Simulation summary

aluminum sulfide (space group R-3m) was studied in HSE06, where its calculated least direct gap equals 2.72 eV. Experiment gives Al2S3 (P61) a band gap of 4.1 eV.